Crystal; Space group; System; Theory; Remark; Surface energy γ [J/m²]
tetragonal Ta2NbB2; P4/mbm; (210) face; r2SCAN; -; 3.45
monoclinic Pb2ScSbO6; C2/c; (10-1) face; r2SCAN; -; 0.87
Sc4Pd2In5; Pbam; (100) surface; r2SCAN; -; 0.86
Pd2InAs; P21/c; (110) surface; r2SCAN; -; 0.95
orthorhombic Cd2ZnSe2S; Imm2; (132) face; r²SCAN+rVV10; -; 0.51
hexagonal Sc3Si5; P-62m; (11-20) face; r2SCAN; -; 1.21
tetragonal ZrNi2Al5; I4/mmm; (101) face, nonmagnetic calculation; r²SCAN+rVV10; -; 2.02
trigonal AlSiO3; P-31m; (11-24) face; r²SCAN+rVV10; -; 1.92
SrCo2Ga3; P6/mmm; (11-20) surface; r2SCAN; -; 1.07
K2SbAs; P21/c; (100) surface; r²SCAN+rVV10; -; 0.22
chalcopyrite AgAlSe2; -; (102) face; r²SCAN+rVV10; -; 0.59
orthorhombic ZrTa2C2; Immm; (010) face; r2SCAN; -; 2.29
tetragonal TaMo2Be2; P4/mbm; (211) face; r2SCAN; -; 3.43
orthorhombic LaCu2Sb2; Cmcm; (021) face; r²SCAN+rVV10; -; 1.05
orthorhombic SrCdGa4O8; Imm2; (100) face; r2SCAN; -; 1.16
cubic Ca4Al6O12Te; I-43m; (110) face; r2SCAN; may be polar; 1.40
hexagonal ThCo2Ga3; P6/mmm; (10-10) face; r2SCAN; -; 1.22
rhombohedral VCo2Ni; R-3m; (10-11) face; PBEsol; -; 3.17
rhombohedral Hf2Te3; R-3; (0001) face; r²SCAN+rVV10; -; 0.78
monoclinic TiTa3B4; Cm; (110) face; r2SCAN; -; 3.40
orthorhombic TiTa6Mo5; Cmmm; (110) face; r²SCAN+rVV10; -; 3.29
Sr2CrTaO6; Fm-3m; (210) surface; r²SCAN+U; -; 1.70
tetragonal YMn2Pd9; P4/mmm; (100) face; r2SCAN; -; 1.63
Sc2Cd3In3; Pmmm; (010) surface; r2SCAN; -; 0.98